Task: estimate the DFT-r2SCAN result for the (210) surface of MnAlGe (Pnma) (ending in MnAlGe over MnAlGe).
Answer: surface energy 0.9 J/m2